First-principles data

Within r2SCAN+SOC, the V_B^{0} defect (9-fold site) in orthorhombic TaRuB (Pmma, #51) (periodic cell with 36 atoms) is found to have a density of states within about 0.4 eV of the Fermi level of 0.415 states/eV per atom.
Within SCAN+rVV10, the (110) monoclinic Ti2Ru3Ni2Al3 surface (C2/m, #12) (8.0 Å thick layer) is found to have a density of states within about 0.2 eV of the Fermi level of 0.509 states/eV per atom.